DFT (r2SCAN) predicts that hexagonal Th<sub>6</sub>CoTl<sub>2</sub> [P-62m, no. 189] has a shortest Th–Co distance of 2.82 angstrom and a shortest Th–Tl distance of 3.30 angstrom.

DFT (r2SCAN) gives orthorhombic Rh<sub>5</sub>Ga<sub>2</sub>Sb [Pbam, no. 55] a calculated band gap with SOC of 0.00 eV.